First-principles data

Al3As3BiIn (Amm2, no. 38) by PBEsol+D3 (remark: doubtful: it includes the strain energy of another functional's geometry) -> E_f -0.22 eV per atom
AgGaS2 (P3m1) by HSE06 -> E_f -0.48 eV per atom [measured: AgGaS2 (I-42d): formation enthalpy = -302.8 kJ/mol (298 K, EMF)]
AgF6TlV (F-43m, no. 216) by PBEsol -> E_f -2.24 eV per atom
InLi2Y2 (P4/mbm, no. 127) by r2SCAN (remark: doubtful: it includes the strain energy of another functional's geometry) -> E_f -0.18 eV per atom
Ir2SiZr (Cmcm, no. 63) by PET-OMat-S (machine-learned potential) -> E_f -0.95 eV per atom
AuIn4La2Li (Amm2, no. 38) by AM05 (remark: doubtful: it includes the strain energy of another functional's geometry) -> E_f -0.50 eV per atom
KPbBr3 (R-3c) by HSE06 -> E_f -1.40 eV per atom
BaCu2Sb2 (P4/nmm) by LDA (remark: doubtful: it includes the strain energy of another functional's geometry) -> E_f -0.49 eV per atom
AsCoNi (P4/nmm, no. 129) by LAK (remark: doubtful: it includes the strain energy of another functional's geometry) -> E_f -0.01 eV per atom
Na4K2I5Cl (C2/m) by PBEsol -> E_f -1.52 eV per atom
Au2CdS2Se2Si (Fmm2, no. 42) by LDA (remark: doubtful: it includes the strain energy of another functional's geometry) -> E_f -0.27 eV per atom
CdHgMgS4Zn (Pmm2, no. 25) by r2SCAN -> E_f -0.92 eV per atom
Au3BaGa (I4mm, no. 107) by vdW-DF3-opt2 (remark: doubtful: it includes the strain energy of another functional's geometry) -> E_f -0.57 eV per atom
K3BSb2 (C2/c) by HSE06 -> E_f -0.21 eV per atom
OsSi2Zr2 (C2/m, no. 12) by r2SCAN -> E_f -0.91 eV per atom
MgPb3Se2Te2 (Cmm2, no. 35) by PET-MAD-S 1.6 (machine-learned potential) -> E_f -0.71 eV per atom